α-Al2O3 in No. 167, H–Ga complex (H_i–Ga_Al), charge +1, C1 symmetry, local vibrational mode: the 3rd highest of 3, a bend or wag of H across its bond to O by HSE06 at r²SCAN's lattice (remark: may lie within the host's longitudinal optical band) → harmonic wavenumber ν̃ 933 cm⁻¹
InGaZnO4 (amorphous, low density, 5.24 g/cm³), O atom (neighbours Ga at 1.89 Å (which has 4 O), Ga at 1.94 Å (4 O), Zn at 2.03 Å (4 O), Zn at 2.10 Å (5 O)), defect-free, quenched sample 2 by r²SCAN (remark: not checked against measurements; a learned potential made the glass) → initial-state chemical shift of the O 1s binding energy from its mean in the defect-free film 0.70 eV
reaction Co(acac)* → Co* + acac* on Al/Co-terminated CoAl(110), acac: acetylacetonate by rev-vdW-DF2 (remark: this method puts whole depositions too far uphill; the program warned about an electronic state) → reaction energy at infinite separation of the adsorbed species 0.01 eV
H-terminated Si(100)-(2×1), one H per surface dimer atom, reaction Si-H* + Ru(tmm)(CO)3 → Si-Ru(CO)3(tmm·H)* (Ru(tmm)(CO)3 = tricarbonyl(trimethylenemethane)ruthenium) at a full inhibitor layer of butylphosphonic acid (bound by BuPO3H2 + H* → PC4H10O3* + H2; 5.1 per nm²), 1.18 nm² cell by HSE06-D3(BJ)//r²SCAN+rVV10 (remark: not checked against measurements; a surface atom is drawn up, over an unknown barrier; from a constrained structure, not a true saddle; its electronic state is in doubt; other bonds change too) → ΔE‡ relative to the separated reactants 6.07 eV, reaction barrier from the adsorbed state 6.49 eV, shift of the transition-state energy by the inhibitor, inhibited less uninhibited surface, each at its best site 4.96 eV
homonuclear pair of neutral rhodium atoms in isolation, lowest electronic state found, relative to the separate atoms by scalar-relativistic MP2 (remark: not checked against measurements; far from CCSD(T), as second order isn't enough) → two-body interaction energy at 1.5 Å separation 11.62 eV, two-body interaction energy at 1.6 Å separation 4.322 eV, two-body interaction energy at 1.8 Å separation -2.753 eV, two-body interaction energy at 2 Å separation -4.927 eV, two-body interaction energy at 2.2 Å separation -5.475 eV
LaAg2 in No. 74, r2SCAN structure, axes a < b < c by r²SCAN → Sharvin conductance per unit area through the (111) plane 0.520 ×10¹⁵ S/m²
W in Im-3m, Au on W's site by PBEsol (remark: this method missed its lab check) → ΔE^f (hydrostatic, ΔV/V0 = -1.5%) 40 meV, ΔE^f (hydrostatic, ΔV/V0 = +1.5%) -42 meV, change in defect formation energy at -2% biaxial strain in the (110) plane 43 meV, change in defect formation energy at +2% biaxial strain in the (110) plane -87 meV, ΔE^f (σ ∥ [100], ε = -1%) -1 meV, ΔE^f (σ ∥ [100], ε = +1%) -25 meV
(0001) face of ruthenium with 25% of its hcp hollows filled by oxygen in a 2×2 superstructure, P atom (in PH2; bonded to 2 H, and to 3 Ru of the surface) of reacted PH3 (split into PH2 (on Ru) and H (on Ru)), coverage 0.99 per nm² by PBEsol ΔSCF on r²SCAN+rVV10 geometries (remark: not checked against measurements; other products may be lower) → XPS chemical shift of P 2p3/2 vs. P bonded to 3 H in PH3(g) (adsorbate-free surface work function added) -2.17 eV
CH3N(CH3)CH2C(CH3)O adsorbed on Ni(111) by optB88-vdW//rev-vdW-DF2 (remark: the same calculation in rev-vdW-DF2 missed its lab check) → adsorption energy ΔE_ads (exothermic negative) -1.68 eV, reaction energy of formation from gaseous CH4, H2O, NH3 and H2 3.66 eV
low-cristobalite SiO2 (101) facet terminated by single silanols at 4.9/nm², intact adsorbed BuOH, coverage 0.61 per nm² by r²SCAN on r²SCAN+rVV10 geometries → ΔE_vac (adsorbate-covered minus adsorbate-free surface) -0.36 eV
wurtzite AlN in No. 186, Ce incorporated on the Al sublattice (CeAl), charge +1, no free-carrier scattering, 1e20 defects/cm³, averaged over directions by HSE06 (partly with r²SCAN force constants) + T-matrix and Boltzmann transport (remark: the same calculation in r2SCAN missed its lab check on dopants that give free carriers) → lattice thermal conductivity at 300 K with defect scattering from the mass difference only 132 W/m·K
NH2/NH-terminated amorphous Si3N4 (4.3 NH2/nm², 4.3 NH/nm²), MoO2Cl2 adsorbed on a full inhibitor layer of HCOOH (bound by HCOOH + NH2* → CHO2* + NH3; 4.3 per nm²), less one molecule per cell,, 1.16 nm² cell by transition-state theory on r²SCAN+rVV10 (remark: not checked against measurements; one patch of a glass that a learned potential made; the slab has a lower form; with estimated vibrations) → activation energy for molecular desorption from the Arrhenius equation at 400 °C 1.14 eV, log10 of the attempt frequency for molecular desorption in s⁻¹ at 400 °C 16.9, log10 of the first-order rate constant for molecular desorption in s⁻¹ at 250 °C 5.8, log10 of the first-order rate constant for molecular desorption in s⁻¹ at 400 °C 8.3, log10 of the first-order rate constant for molecular desorption in s⁻¹ at 550 °C 9.9
LaTe2 in No. 28, r2SCAN structure, axes b < a < c by HSE06 + Boltzmann transport with a constant mean free path (remark: the same calculation in r2SCAN missed its lab check; without dispersion, so weakly bound layers or chains may lie too far apart; its Fermi surface is small, so slight doping could change this greatly; so anisotropic that a polycrystal's value can lie far from the mean) → Hall carrier concentration nH at 295 K (from the magnitude of the mean RH) 0.00701 ×10²² cm⁻³, Hall mobility μH at 295 K per nanometer of mean free path 9.39 cm²/(V s)
reaction Ta(NH2)Cp(CO)* → Ta(NH2)(Cp)* + CO* on N-terminated ε-TaN(10-11) by rev-vdW-DF2 (remark: this method puts whole depositions too far uphill) → reaction energy at infinite separation of the adsorbed species 0.82 eV
Nb(CH3)3Cl* → Nb(CH3)3* + Cl* on the Si-terminated NbSi2(10-12) surface by rev-vdW-DF2 (remark: the barrier may be far too high, as the path may not begin at the reactant's lowest pose) → breaking Nb-Cl bond distance at the TS 2.93 Å, ν‡ (magnitude of the imaginary frequency, fixed slab) 107 cm⁻¹, net atomic Bader charges summed over the adsorbate in the transition state -0.85 e, ZPE(TS) − ZPE(reactant state) 0.04 eV
amorphous In-Zn oxide (In:Zn = 1:2), O atom (bonded to 1 In and 3 Zn at 1.94 to 2.14 Å) (the lower in coupling of 2 such), defect-free, quenched sample 2 by HSE06 on r²SCAN geometries (remark: such values missed their lab check; a learned potential made the glass) → C_Q(¹⁷O) 2.98 MHz
reaction Ti(N(CH3)2)* → Ti* + N(CH3)2* on Si-terminated C49-TiSi2(021) (axes a < c < b) by harmonic transition-state theory on RPBE//rev-vdW-DF2 → log10(k1/s⁻¹), forward step, T = 200 °C -6.7, log10(k1/s⁻¹), forward step, T = 300 °C -3.6, log10(k1/s⁻¹), forward step, T = 400 °C -1.3, log10 of the reverse rate constant in s⁻¹ at 300 °C, per site at unit coverages 4.7
a-In–Ga–Zn–O with cation ratio In:Ga:Zn = 1:3:6, O atom (bonded to 2 Ga; 3.89 Å from the defect) at an O vacancy (charge +2; the missing O was bonded to 1 Ga and 2 Zn; nearest metals Ga at 1.8 Å, Zn at 2.6 Å, Zn at 3.0 Å, Zn at 3.3 Å and Zn at 3.5 Å) by r²SCAN (remark: not checked against measurements; a learned potential made the glass; includes a lasting rearrangement of the glass; without the cell's charged background, about 0.2 eV higher per unit of positive charge; with the core hole its sign may differ) → initial-state chemical shift of the O 1s binding energy from its mean in the defect-free film -0.63 eV, ΔEB(O 1s, initial state) with respect to the same site in the defect-free cell 0.05 eV
an isolated pair of neutral He and Mo atoms, lowest electronic state found, spin-unrestricted by scalar-relativistic r²SCAN → twice the total spin projection (2S_z) at 0.7 Å 2, twice the total spin projection (2S_z) at 0.8 Å 2, twice the total spin projection (2S_z) at 0.9 Å 4, twice the total spin projection (2S_z) at 1 Å 4, twice the total spin projection (2S_z) at 1.1 Å 4, twice the total spin projection (2S_z) at 1.2 Å 4
gaseous SnMe3Cl⁺, doublet, cation of: chlorotrimethyltin by ωB97X-D3(BJ) → largest C–Sn–Cl bond angle 112 °
a-In–Ga–Zn–O with cation ratio In:Ga:Zn = 2:1:1, O atom (bonded to 2 In, 1 Ga and 1 Zn at 1.87 to 2.24 Å), defect-free, quenched sample 7 by HSE06 on r²SCAN geometries (remark: such values missed their lab check; a learned potential made the glass) → C_Q(¹⁷O) -2.83 MHz
Al on In's site with added H near the interface of amorphous HfO2 on amorphous In2O3, 6.7 Å into the amorphous In2O3 from interface 1 by HSE06 (remark: one site in one model; not checked against measurements) → passivation reaction energy referenced to H2 molecules, with the Fermi level at mid-gap of amorphous In2O3 (negative = exothermic) -2.23 eV
a-In–Ga–Zn–O with cation ratio In:Ga:Zn = 3:1:1, 10 O atoms (those within 4 Å of the defect) at interstitial H (charge -1; as H on metal; nearest metals Zn at 1.7 Å, In at 1.9 Å, Zn at 2.3 Å, In at 2.7 Å and In at 3.3 Å) by r²SCAN (remark: not checked against measurements; a learned potential made the glass; usually not the lowest form at this charge; includes a lasting rearrangement of the glass; without the cell's charged background, about 0.2 eV higher per unit of positive charge) → mean O 1s binding energy shift in the initial-state approximation, relative to the same atoms without the defect -0.14 eV
polar dissociation of an isolated CoH2F molecule to CoHF⁺ and H⁻ by electron impact by B2GP-PLYP-D3(BJ)//ωB97X-D3(BJ) (remark: not checked against measurements; a ground state's spin is unsure; a species has a lower, rearranged form) → 0 K thermochemical threshold energy 10.91 eV
NH3 adsorbed on the Mo(110) surface with 1.7 preadsorbed Cp ligands per nm², 1.75 nm² cell by RPBE//rev-vdW-DF2 (remark: the same calculation in rev-vdW-DF2 missed its lab check on clean surfaces) → adsorption energy ΔE_ads (exothermic negative) -0.36 eV
aqueous [Al(C6H6NO6)(H2O)2], octahedral, singlet, ligand bound by 1 amine N and 3 carboxyl O; ligand, in any protonation state: nitrilotriacetate by B3LYP-D4/C-PCM with no outer waters → shortest Al–O bond distance to the ligand's carboxyl O 1.857 Å, d_max(Al–O_carboxyl) 1.871 Å, Al–N(amine) bond length 2.076 Å, d_min(Al–OH2) 1.901 Å, length of the longest aluminum–water bond 1.957 Å
TaC in No. 225, random distribution of H on the C sublattice, 2.9 per 100 lattice sites, or 6% of the C sites by PBEsol → typical nearest-neighbor distance d(H–H) 4.64 Å, typical dNN(H→C) 3.08 Å, typical dNN(H→Ta) 2.21 Å, typical nearest-neighbor distance d(C–C) 3.13 Å, typical dNN(C→Ta) 2.20 Å, typical nearest-neighbor distance d(Ta–Ta) 3.10 Å
the aqueous cleavage of the Si-N bond of Si(NH2)3-NHSi(NH2)3 (a cluster model of silicon nitride) by acid hydrolysis with H3O⁺, 3 further explicit waters, etchant at 1 mol/L, a second alternative to the lowest path found, associative path by r²SCAN-D4/SMD//B3LYP-D4 (remark: this method missed its lab check; ωB97M-V's Si-N barriers are far below those from measured etch rates) → ΔG‡(25 °C, largest rise from reactants or any earlier minimum) 62.8 kJ mol⁻¹
an extra Al atom in amorphous Ta50C25N25, relaxed from the largest voids, mean over sites by RPBE on r²SCAN geometries (remark: not checked against measurements; a learned potential made the glass; the glass settled further at some sites) → formation energy in the Al-rich limit (bulk Al reference) 0.27 eV
gas-phase reaction Hf(N(CH3)2)3Cp + SiH3OH → Hf(N(CH3)2)3(OSiH3) + CpH, second reactant: a molecular model of a lone silanol, in its smallest model; surface modeled: silica by ωB97M-V//ωB97X-D3(BJ) → Eckart transmission coefficient for the highest-energy transition state at 100 °C 2.4, Eckart transmission coefficient for the highest-energy transition state at 200 °C 1.7, Eckart transmission coefficient for the highest-energy transition state at 300 °C 1.4, Eckart transmission coefficient for the highest-energy transition state at 400 °C 1.3
amorphous InGa3Zn2O8 capped with amorphous HfO2, O atom (bonded to 1 Zn at 2.14 Å, 2 Hf at 2.17 to 2.33 Å and 1 In at 2.25 Å; 0.7 Å into the amorphous InGa3Zn2O8 from the interface) in a stack by PBEsol ΔSCF on HSE06 geometries (remark: atoms' shifts narrowly missed their lab check; one small model of the interface) → O 1s BE shift (reference: mean peak position inside the amorphous InGa3Zn2O8 film) -0.93 eV, ΔEB(O 1s, initial state) relative to the amorphous InGa3Zn2O8 interior mean -0.67 eV, screening contribution to the O 1s binding energy shift relative to the average in the amorphous InGa3Zn2O8 interior -0.26 eV
one Bi atom on free-standing monolayer 1H-MoSe2 with one Se vacancy in the upper face by RPBE on r²SCAN+rVV10 geometries (remark: the same calculation in r2SCAN+rVV10 missed its lab check) → maximum binding energy over all sites, relative to the free atom (positive = bound) 2.23 eV, energy change from an adatom on the pristine sheet to the most stable site -2.27 eV